DFT results

crystal  symmetry  case  method  remark  result
monoclinic La3Ni4In2 intermetallic  C2/m  -  DFT-PBEsol  -  density 7.868 g/cm³; mean distance to the nearest neighbour 2.645 Å; lattice constant a 10.04 Å; lattice constant b 4.385 Å; lattice constant c 8.488 Å; β of the conventional cell 95.69 °
B1 UAs (001) surface  -  8.5 Å film  DFT-PBEsol  -  mean distance to the nearest neighbour 2.784 Å; distance between the film's outermost nuclei 5.973 Å; shortest distance between two atoms 2.717 Å
monoclinic Mn4Co8Al2SnSi  C2/m  -  DFT-PBEsol  -  density 8.077 g/cm³; mean distance to the nearest neighbour 2.400 Å; lattice constant a 13.31 Å; lattice constant b 4.003 Å; lattice constant c 6.981 Å; β of the conventional cell 99.64 °
monoclinic MnRu2RhGa2 intermetallic  C2/m  -  SevenNet-l3i5 (machine-learned potential)  not the ground state  bulk modulus 211 GPa
InN  F-43m  Nb substituting for In, 1 in 16  SOGGA  -  substitution energy -1.53 eV
monoclinic sodium scandium chromium selenide Na2ScCrSe4  P2/m  substitutional cadmium on the chromium site, 1 in 4  GAM  doubtful: the moment doesn't fit the electron count, so bands are partly filled on this k-mesh  net spin moment of the cell 8.419 μB; largest spin moment on one atom 3.328 μB
monoclinic Ti4MoBi intermetallic  C2/m  substitutional lead on the bismuth site, 1 in 6  DFT (r2SCAN)  -  substitution energy 0.10 eV
matlockite-type BaFCl  P4/nmm  (100) surface, 4.4 Å film  hybrid DFT (HSE06)  -  ionization potential 8.10 eV
FeCo6Pd  P3m1  -  DFT-PBEsol  -  density of states within about 0.2 eV of the Fermi level 0.979 states/eV per atom; spin polarisation near the Fermi level -58.21 %; largest spin moment on one atom 2.406 μB
triclinic ordered Si3.5Ge1.5C2  P1  neutral missing carbon atom (site 2 of 4), 28-atom cell  hybrid DFT (HSE06)  -  density of states within about 0.4 eV of the Fermi level 0.081 states/eV per atom
monoclinic Zn2Si2P3As  C2  substitutional tellurium on the arsenic site, 1 in 4  hybrid DFT (HSE06)  doubtful: it includes the strain energy of another functional's geometry  substitution energy 1.58 eV
monoclinic Ti3Cu2Al4 intermetallic  C2/m  (010) slab, 6.4 Å film  hybrid DFT (HSE06)  -  computed band gap 0.00 eV
nickel aluminum phosphide NiAlP  -  (110)-oriented film, about 12 Å thick (on the ordered crystal's own axes)  DFT (r2SCAN)  -  density of states within about 0.2 eV of the Fermi level 0.179 states/eV per atom
HfRhAs  -  (10-10) film, about 11 Å thick (on the ordered crystal's own axes), with Zr for the outermost Hf  hybrid DFT (HSE06)  -  density of states within about 0.2 eV of the Fermi level 0.355 states/eV per atom
orthorhombic K2PtI3Br  Amm2  -  DFT-PBEsol  -  shear modulus (Hill average) 5.61 GPa; Young's modulus (Hill average) 14.27 GPa; highest zone-centre vibration of the computed cell 210.7 cm⁻¹; energy of mixing from K2PtBr4 and K2PtI4 in the P4/mmm structure 1.262 meV/atom; Poisson's ratio (Hill average) 0.271; longitudinal speed of sound in a polycrystal 1.996 km/s
hexagonal zirconium cobalt silicide ZrCo3Si2  P6/mmm  substitutional tin on the silicon site, 1 in 12  vdW-DF2  doubtful: it includes the strain energy of another functional's geometry  substitution energy 2.51 eV
orthorhombic titanium antimonide Ti5Sb  Cmmm  -  r²SCAN-L  doubtful: it includes the strain energy of another functional's geometry  formation energy -0.23 eV/atom
tetragonal NiAuIn4 intermetallic  P4/mmm  -  DFT (r2SCAN)  -  lattice constant a 4.450 Å; lattice constant c 6.504 Å; density 9.217 g/cm³; mean distance to the nearest neighbour 2.708 Å; shortest distance between two atoms 2.682 Å
trigonal NiCuAl3 intermetallic  P3m1  substitutional iron on the nickel site, 16.7% Fe  DFT (LDA)  -  density of states within about 0.4 eV of the Fermi level 0.230 states/eV per atom
monoclinic ordered Ga0.4Al0.6P  C2  substitutional germanium on the aluminum site (site 2 of 2), 1 in 9  PBEsol+D3(BJ)  -  computed widest gap near the Fermi level 1.445 eV; computed gap between filled and empty levels 0.000 eV
hexagonal Ti2Al intermetallic  P63/mmc  neutral titanium-on-aluminum antisite, 36-atom cell  hybrid DFT (HSE06)  -  density of states within about 0.4 eV of the Fermi level 0.703 states/eV per atom
Sn3P4  R-3m  -  hybrid DFT (HSE06)  -  density of states within about 0.2 eV of the Fermi level 0.145 states/eV per atom
Ca2MgO3  Immm  -  r²SCAN+D3(BJ)  -  computed band gap 4.76 eV
Y2Ru3CoSi4  P-4m2  -  hybrid DFT (HSE06)  -  density of states within about 0.4 eV of the Fermi level 0.336 states/eV per atom